Simulation summary

Within HSE06, orthorhombic barium zirconium oxide (BaZrO3) (#74) (on the lattice of SrZrO3) (remark: doubtful: two programs disagree under PBEsol) is found to have a mean distance from the Ba site to its 5 nearest neighbours of 2.782 Å.

cubic ordered In0.75Al0.25N (#215) (+1% biaxial strain in the (001) plane) was studied in GFN1-xTB (tight binding), where its volume equals 16.1 Å³ per atom.

trigonal ordered Ba0.25Ca0.75Al2 (#156) was studied in PBEsol, where its density of states within about 0.4 eV of the Fermi level equals 0.479 states/eV per atom, its shear modulus (Hill average) equals 38.49 GPa, its Young's modulus (Hill average) equals 93.34 GPa, its elastic constant C11 equals 113.0 GPa, its elastic constant C12 equals 27.47 GPa and its elastic constant C13 equals 28.22 GPa.

Within PBEsol, tetragonal LaAuGa6 (#123) (-2% biaxial strain in the (100) plane) is found to have a computed band gap of 0.00 eV.

tetragonal Ta3Cr2 (#139) (on the lattice of Ta3Mo2) was studied in HSE06 (remark: without LO-TO splitting), where its top optical phonon equals 254 cm⁻¹.

Within PBEsol, triclinic BaAgI5Br (#1) is found to have a bulk modulus of 9 GPa.

orthorhombic TiTaNi2Si2 (#38) was studied in PBEsol, where its bulk modulus equals 178 GPa.

Within LDA, CuAlSSe (Cc) is found to have an energy of formation of -0.75 eV per atom.